Formula & Case & Theory & Remark & Precursor-state adsorption energy before reaction (negative = bound) [eV] & Reaction energy with both reactants and products at infinite separation [eV] & ΔE$_{rxn}$ from the separated reactants to the separated products, at the most favourable site found [eV] & Reaction energy from separated reactants to adsorbed products, before desorption [eV] & ΔE$_{des}$ of the gaseous product [eV] \\
\hline
α-cristobalite SiO$_2$(101) surface with a single-silanol density of 4.9 nm⁻² & reaction O-Mn(C5H5)* + HCOOH → O-Mn(O2CH)* + CpH (co-reactant's ligand exchange; following O-H* + MnCp2 → O-Mn(C5H5)* + CpH; the grafted Mn is bonded to one O and one OH of the surface), cell cross-section 1.63 nm² parallel to the surface & ωB97M-V//r²SCAN+rVV10 & not checked against measurements; the reference surface isn't in its lowest form; the reference surface relaxed to a lower form; the surface rearranged as it relaxed & -0.96 & -0.49 & -0.55 & -1.19 & 0.70 \\